First-principles data

At the transition-state theory on HSE06-D3(BJ)//r2SCAN+rVV10 level, the reaction O-H* + Hf(NMe2)4 → O-Hf(NMe2)3* + HNMe2 (Hf(NMe2)4 = tetrakis(dimethylamido)hafnium) at a full inhibitor layer of trichloro(propyl)silane (bound by Si(nPr)Cl3 + H* → SiC3H7Cl2* + HCl; 2.5 per nm²) on a-HfO₂ with a surface OH coverage of 6.7 per nm² (1.19 nm² cell, gas at 10 Pa) (remark: not checked against measurements; a higher saddle may lie on the way; a surface atom is drawn up, over an unknown barrier; an unconfirmed saddle; one patch of a glass that a learned potential made; other bonds change too; with estimated vibrations) shows a log10(k_rev/s⁻¹) at 250 °C of -0.6.

According to harmonic transition-state theory on r2SCAN+rVV10//rev-vdW-DF2, dissociation of adsorbed SiH₃ into SiH₂* and H* on Si-terminated Mo₅Si₃(110) (remark: the same calculation in rev-vdW-DF2 missed its lab check on barriers) has a base-10 logarithm of the forward reaction rate constant in s⁻¹ at 200 °C of 7.1, a base-10 logarithm of the forward reaction rate constant in s⁻¹ at 300 °C of 8.1, a base-10 logarithm of the forward reaction rate constant in s⁻¹ at 400 °C of 8.8 and a lg(k_rev/s⁻¹) at 300 °C, site-normalised, unit coverages of 7.6.

According to DFT (r2SCAN), V_O in a-In-Ga-Zn-O (In:Ga:Zn = 4:1:1) (174-atom sample no. 5) (remark: a learned potential made the glass; not checked against measurements; the RPA puts such levels lower in energy; corrected for the glass's own relaxation) has a defect level +2/0 below EC (positive = below the CBM), with each charge state at its minimum-energy site of -0.71 eV.

According to hybrid DFT (HSE06), a dangling bond on a Si atom with two Si-Ge bonds and one Si-O bond near the interface of a HfO₂/SiO₂ gate stack on Si₀.₇₅Ge₀.₂₅(001) pseudomorphically strained to Si (0.4 Å into the Si0.75Ge0.25 from interface 4, the lower (001) face of Si0.75Ge0.25 against SiO2, total charge 0, reaction: Si-F + H2O → Si-OH + HF) (remark: one path at one site in one model; not checked against measurements) has a reverse barrier of 0.42 eV.

At the DFT (r2SCAN) level, decohesion at a (111) layer of interstitial oxygen atoms in Cu (Fm3̄m) (4.52 O per nm² or 1 per 4 primitive cells of the plane, neutral cell, cut between atomic planes 2.06 Å apart, with O in the crystal before cleaving) shows a net Bader charge of oxygen of -1.14 e, a minimum O-Cu distance of 1.973 Å and a dilation normal to the plane of the sheet of 0.37 Å.

At the non-spin-polarized r2SCAN+rVV10//rev-vdW-DF2 level, Sc(C₂H₄)Cl₂(a) → ScCl₂(a) + C₂H₄(a) at the Al₃Sc(111) surface (remark: the same calculation in rev-vdW-DF2 missed its lab check; these minima needn't be the lowest) shows an Ea,fwd (from the adjacent pre-TS minimum) of 0.411 eV and a reverse activation energy relative to the adjacent product-side local minimum of 0.028 eV.

According to hybrid DFT (HSE06), NiRhP (P6̄2m) (r2SCAN structure) has a Sharvin conductance per unit area through the (0001) plane of 0.387 ×10¹⁵ S/m², a Sharvin conductance per unit area through the (101̄0) plane of 0.365 ×10¹⁵ S/m², a Sharvin conductance per unit area through the (112̄0) plane of 0.364 ×10¹⁵ S/m² and a Sharvin conductance per unit area through the (101̄1) plane of 0.379 ×10¹⁵ S/m².

At the DFT (r2SCAN) level, an O atom (bonded to 3 In at 2.10 to 2.17 Å) in amorphous indium zinc oxide with an atomic In:Zn ratio of 5:1 (defect-free, quenched sample 2) (remark: such values missed their lab check; a learned potential made the glass) shows a C_Q(¹⁷O) of 6.03 MHz and a ηQ of 0.08.

At the DFT (r2SCAN) level, a Zn atom (neighbours O at 1.91, 1.98, 1.98 and 2.00 Å; nearest metal Zn at 2.80 Å) in a-InGaZnO (In:Ga:Zn = 4:2:3) (defect-free, quenched sample 4) (remark: not checked against measurements; a learned potential made the glass) shows an initial-state zinc 1s core-electron binding energy minus its mean value in the film without defects of 0.31 eV.

At the r2SCAN+rVV10 level, SiMe3(OMe) adsorbed on hydroxylated α-Al2O3(0001), with 15.3 bridging OH per nm² (coverage 0.73 per nm², intact) shows a length of the shortest O-H···O H-bond, measured from the surface H atom to the acceptor of 1.95 Å, a largest change in silicon-oxygen bond length on adsorption of 0.016 Å, a largest change in carbon-oxygen bond length on adsorption of 0.016 Å and a largest change in silicon-carbon bond length on adsorption of -0.013 Å.

At the DFT (PBEsol) level, Si randomly substituted for Ru in Ru (P6₃/mmc) (3.1 per 100 lattice sites) shows a density ρ of 12.4 g/cm3 and a volume dilatation referred to a perfect lattice of as many sites (uncertain by no less than 0.5 percentage points) of -0.2 %.

According to PBE0-D3(BJ), gaseous In(OEt)3 has an In-O bond distance, center to ligand of 1.979 Å, an IAO charge on the central In of 1.32 e and a Q_Bader of the central In of 1.82 e.

According to HSE06 on r2SCAN geometries, the O atom (of those within 4 Å) whose 1s level changes most at an O vacancy (charge 0) in amorphous indium zinc oxide with an atomic In:Zn ratio of 1:3 (remark: such values missed their lab check; a learned potential made the glass; most sites may ionize in a larger cell; some sites aren't minima in HSE06; some sites include a lasting rearrangement of the glass) has a size of the quadrupole coupling C_Q of ¹⁷O (mean over the 3 sites where it's bonded to 4 Zn) of 2.38 MHz.

At the r2SCAN ΔSCF on HSE06 geometries level, an O atom (bonded to 3 Al at 1.77 to 1.93 Å; 3.1 Å from the defect's centre; 3.2 Å into the amorphous Al2O3 from the interface) at an O vacancy with added F (charge +1; 0.9 Å into the amorphous Al2O3 from the interface) in a stack of a-Al₂O₃/(2̄01) β-Ga₂O₃ heterostructure (remark: atoms' shifts narrowly missed their lab check; one small model of the interface; the glass has partly ordered; includes this model's interface dipole) shows a core-level O 1s binding-energy shift (relative to the mean line inside the β-Ga2O3 without the defect) of 0.58 eV.

According to r2SCAN + a Boltzmann size-effect model, AuAl (P2₁/m) ((111) top surface, current in that plane and perpendicular to [1-10], single crystal with fully diffuse surfaces) (remark: not checked against measurements; its bulk resistivity comes from a calculation that missed its lab check) has a thin-film resistivity at 295 K and 5 nm thickness of 19.8 μΩ-cm, a thin-film resistivity at 295 K and 10 nm thickness of 14.7 μΩ-cm and a thin-film resistivity at 295 K and 20 nm thickness of 12.0 μΩ-cm.

According to HSE06-D3(BJ) on r2SCAN+rVV10 geometries, an individual NH₃ molecule on an unsupported graphene monolayer containing a single-ring six-vacancy cluster with 6 O_C substitutions on its rim (remark: r2SCAN+rVV10 missed its lab check on the few such cases measured) has a physisorption energy E_phys (negative if exothermic) of -0.204 eV.

At the ωB97M-V//ωB97X-D3(BJ) level, gaseous C6H5I (name: iodobenzene) shows a contribution of carbon 2p atomic orbitals to the molecular orbital that loses an electron on vertical ionization of 49 %, a contribution of iodine 5p atomic orbitals to the molecular orbital that loses an electron on vertical ionization of 49 % and a r_rms of the orbital vacated on vertical ionisation of 2.4 Å.

According to PBE0-D3(BJ)//ωB97X-D3(BJ), the electron-induced dipolar dissociation of gaseous WF₄Cl into F⁻ and WF₃Cl⁺ (remark: not checked against measurements) has a thermodynamic threshold (T = 0 K) of 10.03 eV.

According to optB88-vdW//rev-vdW-DF2, the loss of one F atom from adsorbed BF₂ to the W(110) surface, leaving BF* and F* (remark: not checked against measurements) has a ΔE of reaction with adsorbates at infinite separation of -0.53 eV.

According to optB86b-vdW, a bilayer of GaSe-type In2SSe (S-In-In-Se from the bottom) on InSe in AbbA BccB stacking (sites lettered from the bottom, anions in capitals, strained to a common lattice) (remark: not checked against measurements; sensitive to the choice of valence shells) has a van der Waals gap (distance between facing atomic planes) of 2.954 Å.

At the DFT (PBEsol) level, off-center O on the Os site in OsSi (Pm3̄m) (remark: not checked against measurements) shows a relative formation energy of O (most stable site = 0) under extreme Os-rich conditions, at which a native defect forms at no energy cost of 0.52 eV, a relative formation energy of O (most stable site = 0) under extreme Si-rich conditions, at which a native defect forms at no energy cost of 0.00 eV and a relative formation energy of O (most stable site = 0) at chemical potentials midway between the two limits of 0.00 eV.

At the DFT (r2SCAN) level, a Si dangling bond (backed by two O and one Ge) near the interface of SiO2 on Ge(001) (1.1 Å into the amorphous SiO2 from interface 2, total charge 0, reaction: Si• + H2O → Si-OH + H) (remark: one path at one site in one model; the released atom ends up bonded, not free; the start was held apart, and is no minimum; more than one step, with one saddle converged; the path dips below its start; only H's modes are counted; not checked against measurements) shows a change in forward barrier height due to zero-point energy, for hydrogen of -0.258 eV, a ZPE correction to the forward barrier (D) of -0.182 eV, a ΔE_ZPE,rev (H) of -0.119 eV, a zero-point vibrational energy correction to the reverse activation barrier, deuterium isotope of -0.084 eV, a ΔZPE of reaction for H of -0.139 eV and a reaction-energy shift from zero-point motion for ²H of -0.098 eV.

According to optB88-vdW//rev-vdW-DF2, SiHCl* → SiCl* + H* on the Ni/Si-terminated NiSi(010) surface (lattice parameters b < a < c) (remark: not checked against measurements) has a ΔE of reaction with adsorbates at infinite separation of -0.29 eV.

At the DFT (PBEsol) level, a random distribution of titanium vacancies in TiSi (Pnma) (3.1 per 100 lattice sites, or 6% of the Ti sites) shows a d_min(Ti–Ti) of 3.09 Å, a smallest separation between any titanium atom and its nearest silicon neighbour of 2.50 Å and a d_min(Si–Si) of 2.34 Å.